Q: What does r2SCAN-D4//ωB97X-D3(BJ) give for the product-side complex on the gas-phase ligand-exchange pathway from Rh(CH2CHCH2)3 + AlI3 to Rh(CH2CHCH2)2I + Al(CH2CHCH2)I2 (total electron spin 0) (remark: not checked against measurements)?
A: The ΔH_298 with respect to the isolated reactants is -83.7 kJ/mol.

Task: estimate the hybrid DFT (HSE06) result for amorphous indium gallium oxide (3:1 In:Ga) with one O replaced by N (oxygen position formerly bound to one gallium (1.95 Å) and three indium atoms (2.14, 2.26, 2.45 Å)) (remark: a learned potential made the glass; not checked against measurements, and a related check on crystals missed; one site in one model).
Answer: (+/−) charge transition level above the VBM 1.63 eV